HSE06+SOC predicts that the junction between InAlP (In content 87.5%) and In0.4375Ga0.5625As0.9375P0.0625, coherently strained to (001)-oriented In0.875Al0.125P has an electron barrier from the first layer into the second of -0.400 eV, a hole barrier from the first layer into the second of -0.483 eV, a calculated first layer's gap of 1.667 eV and a calculated second layer's gap of 0.784 eV.

HSE06+SOC predicts that Si0.21875Ge0.78125/Si0.84375Ge0.125Sn0.03125 on Si(001) has an electron barrier from the first layer into the second of -0.255 eV, a hole barrier from the first layer into the second of 0.559 eV, a calculated first layer's gap of 0.590 eV and a calculated second layer's gap of 0.894 eV.

HSE06+SOC predicts that the junction between Zn0.25Cd0.75S0.3125Te0.6875 and HgZnTe (Hg content 56.25%), coherently strained to (001)-oriented CdSe0.6875Te0.3125 has an electron barrier from the first layer into the second of -0.181 eV, a hole barrier from the first layer into the second of -0.489 eV, a calculated first layer's gap of 1.227 eV and a calculated second layer's gap of 0.557 eV.

a dielectric-dependent hybrid+SOC gives the junction between K0.5Ag0.5TaO3 and strontium stannate, coherently strained to (001)-oriented AgTaO3 (remark: this method failed a lab check: barrier for electrons) an electron barrier from the first layer into the second of 0.230 eV.

HSE06+SOC gives the junction between SiGe (Ge content 9.375%) and SiGe (Ge content 34.375%), coherently strained to (001)-oriented Si an electron barrier from the first layer into the second of 0.087 eV, a hole barrier from the first layer into the second of -0.258 eV, a calculated first layer's gap of 1.046 eV and a calculated second layer's gap of 0.875 eV.

a dielectric-dependent hybrid+SOC predicts that LaYO3/PbZrO3 on BaSnO3(001) (remark: this method failed a lab check: barrier for electrons) has an electron barrier from the first layer into the second of -2.542 eV.

HSE06+SOC predicts that AlAs/In0.125Ga0.875P0.75Sb0.25 on GaAs(001) has an electron barrier from the first layer into the second of 0.224 eV, a hole barrier from the first layer into the second of -0.700 eV, a calculated first layer's gap of 1.971 eV and a calculated second layer's gap of 1.495 eV.

HSE06+SOC gives Al0.75Ga0.25As0.625Sb0.375/GaAs0.5625Sb0.4375 on InP(001) an electron barrier from the first layer into the second of -0.480 eV, a hole barrier from the first layer into the second of -0.357 eV, a calculated first layer's gap of 1.528 eV and a calculated second layer's gap of 0.690 eV.

HSE06+SOC predicts that the junction between InGaAs (In content 50%) and GaAsSb (Sb content 81.25%), coherently strained to (001)-oriented InP has an electron barrier from the first layer into the second of 0.642 eV, a hole barrier from the first layer into the second of -0.664 eV, a calculated first layer's gap of 0.652 eV and a calculated second layer's gap of 0.630 eV.

HSE06+SOC predicts that the junction between GaAsP (P content 93.75%) and AlPSb (Sb content 6.25%), coherently strained to (110)-oriented GaP has an electron barrier from the first layer into the second of -0.644 eV, a hole barrier from the first layer into the second of 0.217 eV, a calculated first layer's gap of 2.151 eV and a calculated second layer's gap of 1.724 eV.

HSE06+SOC gives ZnS0.25Se0.75/Ge on Ge(110) (remark: this method failed a lab check: barrier for electrons) an electron barrier from the first layer into the second of -0.023 eV.

HSE06+SOC gives the junction between AlGaSb (Al content 87.5%) and In0.6875Ga0.3125As0.4375Sb0.5625, coherently strained to (001)-oriented GaSb an electron barrier from the first layer into the second of -1.057 eV, a hole barrier from the first layer into the second of -0.204 eV, a calculated first layer's gap of 1.394 eV and a calculated second layer's gap of 0.133 eV.